First-principles data

Crystal	Symmetry	Theory	Remark	ΔE_f [eV/atom]	lab value
Hg₃ZnS₃Te	R3m, No. 160	PET-OMAD-S (machine-learned potential)	-	-0.28	-
BaSrS₂O₈	R3̄, No. 148	MACE-MPA-0+D3(BJ) (machine-learned potential)	-	-2.49	-
Y₃Ni₂Ag	P4/mmm, No. 123	PET-OMat-S (machine-learned potential)	-	-0.37	-
Mn5Fe	P-62m	RPA@r2SCAN	-	0.04	-
LiYTe₂	P3m1, No. 156	RPA@r2SCAN	doubtful: it includes the strain energy of another functional's geometry	-1.51	-
MgPd₂Ga	P4/mmm, No. 123	HSE06 hybrid DFT	-	-0.85	-
Pd3Ge2	P-3m1	HSE06 hybrid DFT	-	-0.47	-
Ti₄GaSiN₂	P6̄m2, No. 187	MS2	doubtful: it includes the strain energy of another functional's geometry	-1.25	-
Ti₂C	Cmcm, No. 63	MACE-MPA-0 (machine-learned potential)	-	-0.63	-
CoAgInSe₃	Cm, No. 8	HSE06 hybrid DFT	not the ground state	-0.61	-
Ti₃HfAl₈	P3m1, No. 156	MACE-MPA-0 (machine-learned potential)	-	-0.37	-
GaAlNP	P4̄m2, No. 115	vdW-DF3-opt1	-	-0.58	-
Ir4S3OCl4	P3m1	SevenNet-l3i5 (machine-learned potential)	doubtful: it includes the strain energy of another functional's geometry	-0.15	-
SnPbTi₂O₆	I4mm, No. 107	DFT (PBEsol)	-	-2.37	-
NaH₂N	C2, No. 5	WC	-	-0.49	NaH2N (Fddd): formation enthalpy -123.8 kJ/mol (298.15 K)
Cd₄SSe₂Te	Amm2, No. 38	rev-vdW-DF2	doubtful: it includes the strain energy of another functional's geometry	-0.52	-
MgV₂S₂O₄	C2/m, No. 12	DFT (PBEsol)	-	-1.88	-
KNaZn₂P₂	P4mm, No. 99	r2SCAN meta-GGA	-	-0.52	-
Rb2V2Br3Cl3	Pm	DFT (PBEsol)	not the ground state	-1.43	-
Cu₂GaBSe₄	I4̄, No. 82	PET-OMAD-S (machine-learned potential)	-	-0.29	-
CdSiO₃	R3̄, No. 148	DFT-LDA	doubtful: it includes the strain energy of another functional's geometry	-2.32	CdSiO3 (monoclinic, P21/c): formation enthalpy -1189 kJ/mol, or -2.465 eV/atom (298 K)
Cu2CdGeSeS3	P1	DFT (PBEsol)	-	-0.40	-
AgGa₂AsSe₂	I4̄m2, No. 119	vdW-DF-C09	-	-0.33	-
BaAu	P6₃/mmc, No. 194	r2SCAN meta-GGA	-	-0.69	-